DFT results

We ran ωB97M-V//ωB97X-D3(BJ) on gaseous Si(CH2)(CH3)2(OCH3) and found that its GS spin multiplicity is 2.
We ran optB88-vdW//r²SCAN+rVV10 on the reaction Cl* + Ge2H6 → H* + GeH2(GeH3)Cl on Si(100)-(2×1), with one Cl on each dimer atom (1.18 nm² cell) (remark: not checked against measurements) and found that its reaction energy to the adsorbed products, relative to the separated reactants is 0.01 eV, its reaction energy between isolated reactants and isolated products is 0.22 eV and its by-product desorption energy is 0.21 eV.
When 1L SnSe$_2$ on 1L HfSe$_2$ in parallel orientation with AbC BcA registry (site order bottom to top, uppercase = anion, coherently strained layers) is calculated with LDA (remark: not checked against measurements), the valence band edge E$_v$ relative to the vacuum above the top surface is -5.806 eV and the vacuum-aligned CBM (top-side vacuum reference) is -5.517 eV.
We ran PBEsol on F$_{\mathrm{i}}$ in alpha-quartz germanium dioxide in No. 152 (at the lowest point of the migration energy curve) (remark: a rival form or path lies close; not checked against measurements) and found that its ΔV$_{rel}$ (q = -1, E$_F$ = E$_V$) is 16.1 Å^3 and its Ω$_{rel}$ for q = -1 with E$_F$ at the conduction-band minimum is 11.1 Å^3.
When atomic N adsorbed on α-cristobalite SiO2(101) with 4.9 F per nm² (adsorbate loading of 0.61 per nm²) is calculated with rev-vdW-DF2//r²SCAN+rVV10 (remark: not checked against measurements; at best metastable, as a reacted form is lower in r2SCAN+rVV10; a bond of the surface opens), the E$_{ad}$ (negative values indicate attraction to the surface) is -0.56 eV and the E$_{ads}$ (vs. ½ N$_2$) is 4.59 eV.
When the H-transfer step from adsorbed CH$_3$NH to the Mo(321) surface, CH$_3$NH* → CH$_3$N* + H* is calculated with optB88-vdW//rev-vdW-DF2 (remark: the same calculation in rev-vdW-DF2 missed its lab check), the activation energy (E$_a$) relative to the adsorbed reactant state is 1.01 eV.
We ran r²SCAN-D4//ωB97X-D3(BJ) on the gas-phase ion-pair formation e⁻ + Cr(acac)2 → Cr(acac)⁺ + acac⁻ + e⁻ (acac: acetylacetonato) (remark: not checked against measurements) and found that its thermochemical threshold at 0 K is 8.22 eV.
When interstitial hydrogen in amorphous indium zinc oxide (In:Zn = 1:2) (156-atom model no. 1) is calculated with DD-PBE0 (remark: a learned potential made the glass; the activation energy is too high, to judge by measurements), the percolation barrier for migration, referenced to the deepest site, charge +1 is 1.23 eV.
We ran r²SCAN ΔSCF on r²SCAN+rVV10 geometries on a Si atom (in H8NSi3; bonded to 3 H and N; one of 2 alike) of reacted trisilylamine (split into H8NSi3 (on O) and H (on Ga)) on amorphous InGaZnO$_4$ surface with OH at an areal density of 6.9 nm⁻² (coverage = 0.86/nm2) (remark: not checked against measurements; one small patch, and a learned potential made the glass; the surface is metastable, as it has a lower form; other products may be lower) and found that its Si 2p3/2 binding energy shift relative to Si bonded to 3 H and N in gas-phase SiH$_3$(NSi$_2$H$_6$) is -1.23 eV, its initial-state part of the Si 2p3/2 shift (relative to Si bonded to 3 H and N in gaseous SiH3(NSi2H6)) is -0.29 eV and its final-state (screening) part of the Si 2p3/2 shift (relative to Si bonded to 3 H and N in gaseous SiH3(NSi2H6)) is -0.94 eV.
When an O atom (neighbours In at 2.04 Å (which has 4 O), In at 2.06 Å (5 O), In at 2.09 Å (5 O); 2.54 Å from the defect) at an O vacancy (charge 0; the missing O was bonded to 2 In and 1 Ga; nearest metals Ga at 1.6 Å, In at 2.2 Å, In at 2.6 Å, Ga at 3.0 Å and In at 3.6 Å) in a-InGaO (In:Ga = 3:1) is calculated with LAK on r²SCAN geometries (remark: such values missed their lab check; a learned potential made the glass), the ¹⁷O quadrupolar coupling constant C_Q is 6.42 MHz and the asymmetry parameter η of the electric field gradient tensor is 0.41.
We ran r2SCAN on a regular Si-O bond near the interface of SiO2 on the polar faces of GaN (1.3 Å into the amorphous SiO2 from interface 1, the Ga face, (0001), of GaN against SiO2, total charge 0, reaction: among the atoms of Si-O + H2, a step that breaks Ga-O and H-H and forms Ga-H and O-H) (remark: one path at one site in one model; a more direct path may be much lower; only H's modes are counted; not checked against measurements) and found that its ΔZPE of the forward barrier for H is 0.038 eV, its forward-barrier shift from zero-point motion with deuterium is 0.027 eV, its ΔE$_{ZPE}$,rev (H) is -0.122 eV, its zero-point contribution to the barrier of the back reaction with deuterium is -0.086 eV, its ΔE$_{ZPE}$ (reaction, H) is 0.159 eV and its zero-point energy contribution to ΔE of reaction, with deuterium is 0.113 eV.
When an N atom (bonded to N) of intact adsorbed N2O on ($\bar{1}$11)-oriented monoclinic HfO$_2$ after surface hydroxylation (2.3 × 10¹⁴ terminal and 2.3 × 10¹⁴ bridging OH groups/cm²) (coverage = 0.76/nm2) is calculated with HSE06 ΔSCF on r²SCAN+rVV10 geometries (remark: not checked against measurements; less sure, as electrons probably drifted into a level that the hole pulls down), the N 1s binding energy minus that of N bonded to N in gaseous N$_2$O is -1.08 eV.
When a surface Zr atom (bonded to 7 O, and to N of the adsorbate; 1.1 Å below the adsorbate-free surface's top heavy atom) beside the adsorbed product of the step O-H* + O-Hf(C5H5)(NMe2)2* → (O)2Hf(C5H5)(NMe2)* + HNMe2 (earlier: HfCp(NMe2)3 binds at O-H and loses NMe2 as HNMe2) on hydroxylated m-ZrO$_2$($\bar{1}$11) slab with 4.5 bridge-bonded OH per nm² of surface (coverage = 0.75/nm2) is calculated with r²SCAN+rVV10 (remark: the product may have lower forms), the shortest Zr–O bond length is 2.12 Å, the length of the longest zirconium–oxygen bond is 2.42 Å and the Zr–N(ads) bond length is 2.65 Å.
When CHC adsorbed on the Ir(211) surface is calculated with rev-vdW-DF2, the minimum bond length from adsorbed-species carbon to surface iridium is 2.04 Å, the intra-adsorbate C–C bond length is 1.45 Å and the C-H bond length of the adsorbed species is 1.10 Å.
We ran rev-vdW-DF2 on the elementary step CH$_2$CH(ad) → CH$_2$(ad) + CH(ad) on ε-TaN(10$\bar{1}$1) terminated by N atoms (remark: not checked against measurements) and found that its ΔE of reaction with adsorbates at infinite separation is -0.55 eV.
We ran HSE06 on a vacancy of O next to a vacancy of Zr in HfZrO4 in Pc (polar orthorhombic phase, Hf and Zr in alternate (001) planes, charge -1, spin 1/2, on the O site with 1 Hf and 2 Zr at a mean 2.11 Å, about C1 symmetry, nucleus: O with 2 Hf at 2.09 Å, 1 O at 2.21 Å and 1 Zr at 2.73 Å, with the most spin) (remark: this charge is never the stable one) and found that its ¹⁷O A$_{iso}$ is -44.3 MHz, its oxygen-17 anisotropic hyperfine constant b, defined by A∥ = a + 2b is -110 MHz, its ¹⁷O nuclear quadrupole coupling e²Qq/h is -11.4 MHz, its η$_Q$ is 0.24, its atomic spin population (Voronoi partitioning) is 0.705 electrons and its local s-channel spin population (PAW-sphere projection) is 0.011 electrons.
When an In atom (bonded to 6 O; 3.24 Å from the defect) at interstitial H (charge -1; as a hydroxyl; nearest metals In at 2.7 Å, In at 2.8 Å, In at 2.9 Å, In at 3.0 Å and In at 3.1 Å) in In$_2$O$_3$ with an amorphous structure is calculated with LAK on r²SCAN geometries (remark: such values missed their lab check, which had only other elements; a learned potential made the glass; it may ionize in a larger cell; metals trap two of the electrons, and in HSE06 such forms are almost never as stable as charge +1), the ¹¹⁵In NQCC (C_Q) is 93 MHz.
We ran RPBE on clean NiSi(010) with adsorbed SiH$_2$, face indexed in Pnma with b the shortest axis (non-dissociative adsorption, θ = 0.89 nm⁻²) (remark: not checked against measurements; the thin slab distorts; the surface is metastable, as it has a lower form; at best metastable, as a reacted form is lower in r2SCAN+rVV10; a bond of the surface opens) and found that its E$_{ad}$ (negative values indicate attraction to the surface) is -3.09 eV.
We ran transition-state theory on r²SCAN+rVV10 with PBEsol's prefactor on a single Rh adatom at an A step (with a square microfacet), with Ti in every second site of its edge, of Rh(111) (remark: this method missed its lab check on barriers; the program warned about an electronic state; the slab's magnetism may be an artefact; the added element's arrangement is assumed) and found that its periphery-diffusion hopping rate per path along the foot of the step at 25 °C is 0.015 s⁻¹, its periphery-diffusion hopping rate per path along the foot of the step at 100 °C is 12 s⁻¹, its periphery-diffusion hopping rate per path along the foot of the step at 250 °C is 23000 s⁻¹ and its periphery-diffusion hopping rate per path along the foot of the step at 400 °C is 1.6e+06 s⁻¹.
We ran HSE06 on a threefold-coordinated Ge with a dangling bond, bonded to two Ge and one Si, near the interface of SiO$_2$ on strain-relaxed Si$_{0.25}$Ge$_{0.75}$(001) (0.5 Å into the Si0.25Ge0.75 from interface 2, total charge 0, reaction: Ge-H → bare Ge + H in a nearby bond) (remark: one path at one site in one model; the products have a lower arrangement; this method missed its lab check) and found that its reverse reaction barrier is 0.76 eV and its reaction energy ΔE$_r$ (E$_{FS}$ − E$_{IS}$) is 1.62 eV.
We ran PBEsol on LuNiSn$_4$ in No. 65 (r²SCAN meta-GGA geometry, axes labelled b, c, a from longest to shortest) and found that its resistivity–mean free path product for transport along a, constant-λ approximation is 13.0 ×10⁻¹⁶ Ω m², its ρ₀λ product along b (constant mean free path approximation) is 47.1 ×10⁻¹⁶ Ω m², its (ρ₀λ)_c, constant mean free path is 16.7 ×10⁻¹⁶ Ω m² and its ρ$_{0λ}$ from the directionally averaged conductivity in the constant-mean-free-path approximation is 19.0 ×10⁻¹⁶ Ω m².
We ran transition-state theory on optB88-vdW//r²SCAN+rVV10 on the reaction N-H* + Ru(tmm)(CO)3 → N-Ru(CO)3(tmm·H)* (Ru(tmm)(CO)3 = tricarbonyl(trimethylenemethane)ruthenium) on a-Si$_3$N$_4$ with an areal density of 4.3 per nm² for NH$_2$ and 4.3 per nm² for NH (10 Pa gas pressure, 1.16 nm² cell) (remark: r2SCAN+rVV10 missed its lab check on sticking probabilities; its edge-sharing tetrahedra may be unusually reactive; one patch of a glass that a learned potential made; the adsorbed and transition states count from slightly different forms of the surface; the reference surface relaxed to a lower form; the saddle may be that of another motion; the slab has a lower form; with estimated vibrations) and found that its activation energy of the reaction from the adsorbed state, from the local Arrhenius slope at 250 °C is 0.88 eV, its log10 of the forward rate constant from the adsorbed state (s⁻¹) at 250 °C is 4.2 and its log10(r$_{fwd}$ / s⁻¹) per site at 250 °C, reverse reaction neglected is -2.3.
We ran PBEsol ΔSCF on r²SCAN geometries on Ge$_{\mathrm{Al}}$ in wurtzite aluminum nitride in No. 186 (charge +1, atom: N with 1 Ge at 1.87 Å and 3 Al at 1.92 to 1.94 Å, 1.9 Å from the defect) (remark: such values missed their lab check) and found that its ΔE$_B$(N 1s) relative to the perfect crystal is 1.19 eV.
We ran transition-state theory with Eckart tunneling on ωB97M-V//ωB97X-D3(BJ) on the gas-phase reaction Ru(chd)(CO)2 + Si(NH2)4 → RuH(NHSi(NH2)3)(chd)(CO)2 (second reactant: a molecular model of an amino group; surface modeled: silicon nitride; chd: 1,3-cyclohexadiene) (remark: not checked against measurements) and found that its log10 k at 100 °C (high-pressure limit, k in cm³ molecule⁻¹ s⁻¹) is -26.2, its log10 k at 200 °C (high-pressure limit, k in cm³ molecule⁻¹ s⁻¹) is -24.0, its log10 k at 300 °C (high-pressure limit, k in cm³ molecule⁻¹ s⁻¹) is -22.6 and its log10 k at 400 °C (high-pressure limit, k in cm³ molecule⁻¹ s⁻¹) is -21.5.